B2 CoAl [Pm-3m] by r2SCAN → E_form -0.5 eV atom⁻¹; vs measured: formation enthalpy = -26.4 kcal/mol (298 K)
HfZrW4 [F-43m] by r2SCAN → E_form -0.2 eV atom⁻¹
Zr4RhGa [I422] by r2SCAN → E_form -0.5 eV atom⁻¹
Sc2AsSe [I41/amd] by r2SCAN → E_form -1.8 eV atom⁻¹
Sc3TaN4 [Cmmm] by r2SCAN → E_form -2.0 eV atom⁻¹
Bi4SnS7 [P-3m1] by HSE06+D3 → E_form -0.4 eV atom⁻¹
Nd4OS4Cl2 [Cmc21] by r²SCAN+rVV10 → E_form -2.7 eV atom⁻¹
K3In4Bi4 [C2/m] by r²SCAN+rVV10 → E_form -0.3 eV atom⁻¹
Ge8Se7S [P-1] by r²SCAN+rVV10 → E_form -0.2 eV atom⁻¹
Ge3AsP2 [C2/m] by r²SCAN+D4 → E_form 0.0 eV atom⁻¹
Ca2(O2)F2 [C2/m] by r2SCAN → E_form -3.2 eV atom⁻¹
CsTiVF6 [Imma] by r²SCAN+U → E_form -3.4 eV atom⁻¹
C15 CaPt2 [Fd-3m] by r2SCAN → E_form -1.0 eV atom⁻¹
Sr5Bi2Te2S6 [P-3m1] by r2SCAN → E_form -1.7 eV atom⁻¹
NaSrVF6 [P212121] by r²SCAN+U → E_form -3.5 eV atom⁻¹
spinel ZnCo2O4 by r²SCAN+rVV10 → E_form -1.5 eV atom⁻¹